Simulation summary

| compound | symmetry | case | theory | result |
|---|---|---|---|---|
| HgCo2O4 | Fd-3m | temperature: 300 | r2SCAN+U | largest principal value of the r2SCAN+U BTE lattice thermal conductivity tensor at 300 K 11.13 W m-1 K-1; r2SCAN+U BTE mean phonon thermal conductivity at 300 K neglecting phonon-isotope scattering 11.24 W m-1 K-1; four-phonon contribution to the total scattering rate of heat-carrying phonons at 300 K (BTE, r2SCAN+U) 7.2 %; thermal-conductivity-weighted median phonon mean free path Λ_50 at 300 K (Boltzmann transport, r2SCAN with Hubbard U) 15.8 nm; κ_ph,a (300 K, r2SCAN+U BTE) 11.13 W m-1 K-1; b-axis lattice thermal conductivity κ_l at T = 300 K from Boltzmann transport theory at the r²SCAN+U level 11.13 W m-1 K-1 |
| AlHfTe | P4/nmm | - | r2SCAN+D4 | formation energy per atom -0.55 eV per atom |
| CdCa4O5 | No. 87 | - | r2SCAN, averaged at 300 K, over all directions | mean hole effective mass m_h* 2.01 m_e |
| HfZr3O6S2 | Pcca | - | r2SCAN | magnetic moment 0.00 μB per atom |